Crystal; Space group; System; Functional; Density of states N(E) averaged over approximately E_F ± 0.2 eV [states/eV per atom]; Total energy per atom referenced to zero strain [meV per atom]; Stress along the uniaxial loading direction (positive for tension) [GPa]
PtNiGe2Si2; R-3m; -1.2% uniaxial strain along [0001]; r2SCAN; 0.310; 0.965; -1.669